DFT results

C15 YFe2 in Fd-3m
functional: PBE+D3
magnetic moment: 0.98 μB per atom
measured: saturation moment per atom = 0.97 μB

C14 YOs2
functional: PBE0
magnetic moment: 0.00 μB per atom

ZnCr2O4 (zinc chromite) in No. 227
functional: r²SCAN+rVV10
remark: in its own antiferromagnetic order
magnetic moment: 0.00 μB per atom

2-MnP4 in P-1
functional: r²SCAN+D4
magnetic moment: 0.00 μB per atom